Compound, Symmetry, System, Functional, Remark, Conduction-band effective mass [m0]
HfTi2SiO8, Cmm2, -, rMS-RPBEl, -, 1.29
Nb3TeCl7, P-3m1, "sheet, 1 layer", r2SCAN+rVV10, -, 2.25
InGeTe₃, P3̄1m, "sheet, 2 layers", HSE12, -, 0.34
CsLiTeCl₆, P312, -, mBEEF, -, 1.88
HfCrRuAl, F4̄3m, -, r2SCAN+SOC, doubtful: the gap is so narrow that the bands may be inverted, 0.40
Ca₆Si₂SO, C2/m, -, HSE06 hybrid DFT, -, 0.25
Zn₇S₃Te₂Se₂, Imm2, -, r2SCAN meta-GGA, -, 0.15
HfSnS3Se, Imm2, -, HSE06 hybrid DFT, -, 0.21
Cs₂NaScH₆, Fm3̄m, -, DFT (PBEsol), -, 0.84
Zn₁₂SiGe₅O₂₄, P1, -, DFT (PBEsol), -, 0.29
HfMoO5, Pm, -, DFT-LDA, -, 0.89
In₃Ga₂P₅, I4̄m2, -, r2SCAN meta-GGA, -, 0.10
Al2Se5, C2/m, -, rVV10, -, 0.23
ZrSn₃S₇Se, Pm, -, GLLB-SC, -, 0.54
nickel(II) pyrovanadate (Ni₂V₂O₇), C2/m, -, DFT (PBEsol), doubtful, 2.06
ZrSnS₄, C2/m, -, r2SCAN+D3(BJ), "doubtful: differences from other cells or methods may come from unequal k-meshes, smearings or other settings", 0.89